Computed values

At the r2SCAN level, TmZn₅ (space group P6/mmm) shows a mean linear thermal expansion coefficient at room temperature within the full quasi-harmonic approximation (r2SCAN) of 18.8 ×10⁻⁶ K⁻¹, a degree of cancellation of the positive thermal expansivity contribution by negative-γ phonon modes at room temperature (r2SCAN meta-GGA) of 0.0 % and an E·⟨αL⟩² (⟨αL⟩ from r2SCAN at room temperature) of 42.9 J/(m³ K²).
At the r2SCAN level, Eu₃ErGa₂ (space group Pmc2₁) shows a mean linear thermal expansion coefficient at room temperature within the full quasi-harmonic approximation (r2SCAN) of 15.1 ×10⁻⁶ K⁻¹, a degree of cancellation of the positive thermal expansivity contribution by negative-γ phonon modes at room temperature (r2SCAN meta-GGA) of 4 % and a (∂T/∂P)_S at room temperature (r2SCAN) of 9.1 K/GPa.
According to r2SCAN, fully quasi-harmonic, 2H-LiNbS2 (space group P63/mmc) has a mean linear thermal expansion coefficient at room temperature within the full quasi-harmonic approximation (r2SCAN) of 13.4 ×10⁻⁶ K⁻¹.
According to r2SCAN, Nb5Co3B10 (space group C2/m) has a mean linear thermal expansion coefficient at room temperature within the full quasi-harmonic approximation (r2SCAN) of 5.9 ×10⁻⁶ K⁻¹ and a degree of cancellation of the positive thermal expansivity contribution by negative-γ phonon modes at room temperature (r2SCAN meta-GGA) of 0.0 %.
At the r2SCAN level, Ca3LaPd4 (space group Im-3m) shows a mean linear thermal expansion coefficient at room temperature within the full quasi-harmonic approximation (r2SCAN) of 20.7 ×10⁻⁶ K⁻¹ and a degree of cancellation of the positive thermal expansivity contribution by negative-γ phonon modes at room temperature (r2SCAN meta-GGA) of 0.0 %.
At the r2SCAN, fully quasi-harmonic level, LiCuIn₂S₄ (space group I4̄) shows a mean linear thermal expansion coefficient at room temperature within the full quasi-harmonic approximation (r2SCAN) of 9.5 ×10⁻⁶ K⁻¹.
According to r2SCAN, LaFe4P12 (space group Im-3) has a mean linear thermal expansion coefficient at room temperature within the full quasi-harmonic approximation (r2SCAN) of 7.6 ×10⁻⁶ K⁻¹ and a r2SCAN phonon-mode CTE compensation ratio −α_neg/α_pos at room temperature of 0.0 %.
According to r2SCAN, melilite-type Sr₂MgSi₂O₇ has a mean linear thermal expansion coefficient at room temperature within the full quasi-harmonic approximation (r2SCAN) of 9.4 ×10⁻⁶ K⁻¹ and a degree of cancellation of the positive thermal expansivity contribution by negative-γ phonon modes at room temperature (r2SCAN meta-GGA) of 0.0 %.
At the r2SCAN level, melilite-type Eu₂MgSi₂O₇ shows a mean linear thermal expansion coefficient at room temperature within the full quasi-harmonic approximation (r2SCAN) of 9.5 ×10⁻⁶ K⁻¹ and a degree of cancellation of the positive thermal expansivity contribution by negative-γ phonon modes at room temperature (r2SCAN meta-GGA) of 0.0 %.
At the r2SCAN level, SnP₃ (space group R3̄m) shows a mean linear thermal expansion coefficient at room temperature within the full quasi-harmonic approximation (r2SCAN) of 13.8 ×10⁻⁶ K⁻¹ and a degree of cancellation of the positive thermal expansivity contribution by negative-γ phonon modes at room temperature (r2SCAN meta-GGA) of 1 %.
At the r2SCAN level, Ga3Al2SiSb4 (space group C2) shows a mean linear thermal expansion coefficient at room temperature within the full quasi-harmonic approximation (r2SCAN) of 6.1 ×10⁻⁶ K⁻¹ and a degree of cancellation of the positive thermal expansivity contribution by negative-γ phonon modes at room temperature (r2SCAN meta-GGA) of 21 %.
At the r2SCAN level, BaSc₂Si₃O₁₀ (space group P2₁/m) shows a mean linear thermal expansion coefficient at room temperature within the full quasi-harmonic approximation (r2SCAN) of 5.4 ×10⁻⁶ K⁻¹ and a degree of cancellation of the positive thermal expansivity contribution by negative-γ phonon modes at room temperature (r2SCAN meta-GGA) of 1 %.
At the r2SCAN level, MgNi₃B₂ (space group P6₂22) shows a mean linear thermal expansion coefficient at room temperature within the full quasi-harmonic approximation (r2SCAN) of 9.7 ×10⁻⁶ K⁻¹ and a degree of cancellation of the positive thermal expansivity contribution by negative-γ phonon modes at room temperature (r2SCAN meta-GGA) of 0.0 %.
According to r2SCAN, fully quasi-harmonic, TiMoRe₂ (space group Fm3̄m) has a mean linear thermal expansion coefficient at room temperature within the full quasi-harmonic approximation (r2SCAN) of 5.1 ×10⁻⁶ K⁻¹.
According to r2SCAN, fully quasi-harmonic, calcite-type AlBO₃ has a mean linear thermal expansion coefficient at room temperature within the full quasi-harmonic approximation (r2SCAN) of 5.4 ×10⁻⁶ K⁻¹.
At the r2SCAN level, K3LuSi2O6(OH)2 (space group P-1) shows a mean linear thermal expansion coefficient at room temperature within the full quasi-harmonic approximation (r2SCAN) of 16.3 ×10⁻⁶ K⁻¹, a degree of cancellation of the positive thermal expansivity contribution by negative-γ phonon modes at room temperature (r2SCAN meta-GGA) of 2 % and an abs(mean αL − 17 × 10⁻⁶/K) at room temperature (r²SCAN) of 2.2 ×10⁻⁶ K⁻¹.
According to r2SCAN, La₂MgNi₂ (space group P4/mbm) has a mean linear thermal expansion coefficient at room temperature within the full quasi-harmonic approximation (r2SCAN) of 17.6 ×10⁻⁶ K⁻¹ and a degree of cancellation of the positive thermal expansivity contribution by negative-γ phonon modes at room temperature (r2SCAN meta-GGA) of 0.0 %.
According to r2SCAN, fully quasi-harmonic, CaBe₂P₂ (space group P3̄m1) has a mean linear thermal expansion coefficient at room temperature within the full quasi-harmonic approximation (r2SCAN) of 10.9 ×10⁻⁶ K⁻¹.
At the r2SCAN, fully quasi-harmonic level, TiW₃ (space group Fm3̄m) shows a mean linear thermal expansion coefficient at room temperature within the full quasi-harmonic approximation (r2SCAN) of 5.4 ×10⁻⁶ K⁻¹.
At the r2SCAN level, Na2Pd3In (space group R-3m) shows a mean linear thermal expansion coefficient at room temperature within the full quasi-harmonic approximation (r2SCAN) of 17.5 ×10⁻⁶ K⁻¹, a degree of cancellation of the positive thermal expansivity contribution by negative-γ phonon modes at room temperature (r2SCAN meta-GGA) of 0.0 % and an E·⟨αL⟩² (⟨αL⟩ from r2SCAN at room temperature) of 22.5 J/(m³ K²).
According to r2SCAN, gugiaite (Ca₂BeSi₂O₇) has a mean linear thermal expansion coefficient at room temperature within the full quasi-harmonic approximation (r2SCAN) of 8.1 ×10⁻⁶ K⁻¹ and a degree of cancellation of the positive thermal expansivity contribution by negative-γ phonon modes at room temperature (r2SCAN meta-GGA) of 0.0 %.
According to r2SCAN+rVV10, fully quasi-harmonic, zinc-blende MgSe has a mean linear thermal expansion coefficient at room temperature within the full quasi-harmonic approximation (r2SCAN) of 5.6 ×10⁻⁶ K⁻¹.
At the r2SCAN, fully quasi-harmonic level, SrS₂ (space group C2/c) shows a mean linear thermal expansion coefficient at room temperature within the full quasi-harmonic approximation (r2SCAN) of 17.6 ×10⁻⁶ K⁻¹.
According to r2SCAN, NbNiB2 (space group Pnma) has a mean linear thermal expansion coefficient at room temperature within the full quasi-harmonic approximation (r2SCAN) of 6.7 ×10⁻⁶ K⁻¹ and a r2SCAN phonon-mode CTE compensation ratio −α_neg/α_pos at room temperature of 0.0 %.
According to r2SCAN, K₄Au₂O (space group I4/mmm) has a mean linear thermal expansion coefficient at room temperature within the full quasi-harmonic approximation (r2SCAN) of 37.5 ×10⁻⁶ K⁻¹, a r2SCAN phonon-mode CTE compensation ratio −α_neg/α_pos at room temperature of 1 % and a (∂T/∂P)_S at room temperature (r2SCAN) of 22.2 K/GPa.
According to r2SCAN, fully quasi-harmonic, Ti2AlB2 (space group P-6m2) has a mean linear thermal expansion coefficient at room temperature within the full quasi-harmonic approximation (r2SCAN) of 6.6 ×10⁻⁶ K⁻¹.
At the r2SCAN level, SmTeBr (space group Pnma) shows a mean linear thermal expansion coefficient at room temperature within the full quasi-harmonic approximation (r2SCAN) of 17.9 ×10⁻⁶ K⁻¹, a degree of cancellation of the positive thermal expansivity contribution by negative-γ phonon modes at room temperature (r2SCAN meta-GGA) of 0.0 %, a minimum principal CTE α_min at room temperature (r2SCAN) of 10.1 ×10⁻⁶ K⁻¹, a highest linear thermal expansivity over all directions at room temperature from r2SCAN of 20.9 ×10⁻⁶ K⁻¹ and a lowest axial thermal expansion coefficient α_min at room temperature from r²SCAN of 10.1 ×10⁻⁶ K⁻¹.
According to r2SCAN, LiSn₃ (space group R3̄m) has a mean linear thermal expansion coefficient at room temperature within the full quasi-harmonic approximation (r2SCAN) of 12.7 ×10⁻⁶ K⁻¹, a degree of cancellation of the positive thermal expansivity contribution by negative-γ phonon modes at room temperature (r2SCAN meta-GGA) of 12 % and a thermal pressure coefficient αK_T in the Dulong–Petit limit from r2SCAN of 1.34 MPa/K.
According to r2SCAN, fully quasi-harmonic, AlTaO₄ (space group C2/m) has a mean linear thermal expansion coefficient at room temperature within the full quasi-harmonic approximation (r2SCAN) of 3.4 ×10⁻⁶ K⁻¹.
At the r2SCAN, fully quasi-harmonic level, Al₃B₄N (space group Cm) shows a mean linear thermal expansion coefficient at room temperature within the full quasi-harmonic approximation (r2SCAN) of 5.8 ×10⁻⁶ K⁻¹.
According to r2SCAN, BaTb₂NiO₅ (space group Immm) has a mean linear thermal expansion coefficient at room temperature within the full quasi-harmonic approximation (r2SCAN) of 12.1 ×10⁻⁶ K⁻¹ and a degree of cancellation of the positive thermal expansivity contribution by negative-γ phonon modes at room temperature (r2SCAN meta-GGA) of 0.0 %.
According to r2SCAN, Na₃InP₂ (space group P2₁/c) has a mean linear thermal expansion coefficient at room temperature within the full quasi-harmonic approximation (r2SCAN) of 25.2 ×10⁻⁶ K⁻¹, a degree of cancellation of the positive thermal expansivity contribution by negative-γ phonon modes at room temperature (r2SCAN meta-GGA) of 0.0 % and an E·⟨αL⟩² (⟨αL⟩ from r2SCAN at room temperature) of 28.0 J/(m³ K²).